Calculated properties

Calculations on InGa2P3 [#146] (at 1.5 GPa) with HSE06@PBE yield a calculated smallest direct gap of 1.638 eV.
With DFT (PBE), we obtain for Sc2BiAlO6 [#146] (+6.75% shear strain between [11-20] and [0001]) an electron effective mass m* of 0.90 m₀.
With vdW-DF-cx, we obtain for a sheet of WMoS4 (-2% uniaxial strain in its plane, at right angles to a shortest lattice vector) a VBM depth below vacuum of 5.93 eV.
Calculations on SnBi2Se4 [#119] with DFT (PBEsol) yield a theoretical density of 7.101 g/cm^3, a mean distance to the closest neighbouring atom of 2.913 Å, an a-axis lattice constant of 5.862 Å, a c-axis length of 11.60 Å and a mean bond length between the Bi site and its 6 nearest neighbours of 2.925 Å.
Calculations on MgCuO3 [R-3] with hybrid DFT (HSE06) yield a largest on-site spin moment of 0.743 Bohr magnetons.
Calculations on a sheet of Ge2MoCrTe6 (+2% uniaxial strain in its plane, at right angles to a shortest lattice vector) with rVV10 yield a total magnetic moment per atom of 0.60 μ_B/atom.
With DFT (PBEsol), we obtain for Sc4YN5 [#139] an atomic volume of 11.9 Å³ per atom.
With DFT (PBE), we obtain for FeCoMnNi [#99] (remark: doubtful) a mean Fermi velocity ⟨vF⟩ of 2.397 10⁵ m/s.
With DFT (r2SCAN), we obtain for SrCa3Cr4O12 [#6] a total magnetic moment per atom of 0.00 μ_B/atom.
With LAK, we obtain for NbVN2 [#25] a calculated energy band gap of 0.00 eV.
Calculations on VNi4Si10 [#166] with SevenNet-0 (machine-learned potential) yield a polycrystalline shear modulus in the Voigt-Reuss-Hill approximation of 24.17 GPa, an isotropic Young's modulus in the Voigt–Reuss–Hill (VRH) scheme of 68.57 GPa, a c11 of 171.6 GPa, a c12 of 119.8 GPa, a c13 of 121.8 GPa and a c33 of 195.3 GPa.
Calculations on ZnAl6SnN8 [#6] (-4.5% uniaxial strain along [010], other dimensions held) with PBEsol+D3(BJ) yield a calculated smallest direct gap of 2.123 eV.
With DFT (r2SCAN), we obtain for InAuSe [#67] a density of electronic states g(E) within roughly 0.2 eV on either side of the Fermi level of 0.170 states/eV per atom.
Calculations on ZnSnS3 [#148] with PBE+D3(BJ) yield a direction-averaged hole mass mh (harmonic mean) of 0.956 m₀.
With DFT (PBE), we obtain for Zn3In2 [#166] (remark: doubtful) a c-axis length of 20.57 Å.
With DFT (PBEsol), we obtain for alpha-cristobalite silica [#96] (at 7.5 GPa) an electron effective mass m* of 0.46 m₀. Experiment gives SiO2 (amorphous) an electron mass of 0.5 m_e (film, tunnelling effective mass, thermally grown thin oxide, Fowler-Nordheim tunnelling).
Calculations on Sb4GaVO10 [#8] with DFT (PBE) yield a calculated smallest direct gap of 2.192 eV.
With DFT (PBEsol), we obtain for AgIn [#187] (on the lattice of AgAl) a mean distance to the closest neighbouring atom of 2.753 Å and a mean bond length between the In site and its 12 nearest neighbours of 2.845 Å.
With MACE-MPA-0 (machine-learned potential), we obtain for Li2VSe2 [#115] a bulk modulus B0 of 28 GPa.
Calculations on rh-indium oxide (+1.5% biaxial strain in the (0001) plane) with DFT (PBEsol) yield a calculated smallest direct gap of 1.057 eV. In experiments on unstrained In2O3 (Ia-3), the optical gap is 3.7 eV.
Calculations on Nb5MoC3B3 [#156] (at 5 GPa) with PET-OMAD-S (machine-learned potential) yield an atomic volume of 11.1 Å³ per atom.
With DFT-LDA, we obtain for GaPO4 [I-4] (remark: doubtful) a direction-averaged hole mass mh (harmonic mean) of 3.562 m₀.
With PBE0@PBE, we obtain for Ge3N4 [I-43d] (-1.5% biaxial strain in the (111) plane) a calculated energy band gap of 4.28 eV.
Calculations on Mg6Ni16Si7 [Fm-3m] with DFT (PBE) yield a total magnetic moment per atom of 0.00 μ_B/atom.
Calculations on zinc germanium nitride [#160] with DFT (PBE) (remark: doubtful: it includes the strain energy of another functional's geometry) yield an E_f of 0.03 eV atom⁻¹.
Calculations on a sheet of indium monosulfide with hybrid DFT (HSE06) yield a conduction band minimum below the vacuum level of 4.01 eV.
With DFT (PBEsol), we obtain for InYAl2N4 [#8] an atomic volume of 13.4 Å³ per atom.
With PBE+D3, we obtain for GaAlAsSb [#156] a Debye temperature from elastic wave velocities of 301.7 K.
With GW (G₀W₀@PBE), we obtain for NaYAsBr [R3m] a calculated energy band gap of 2.89 eV.
Calculations on rock-salt PbSe [Fm-3m] (-0.8% biaxial strain in the (110) plane) with DFT (PBEsol) yield an energy relative to the unstrained structure of 1.368 meV/atom and an average in-plane normal stress (+ tensile, − compressive) of -0.836 GPa.
With WC, we obtain for Ca2SnPbO6 [#225] (remark: doubtful: the gap is so narrow that the bands may be inverted) an electron effective mass m* of 0.13 m₀.
Calculations on Sr2MnVO6 [#123] with DFT (PBEsol) yield an atomic volume of 11.0 Å³ per atom.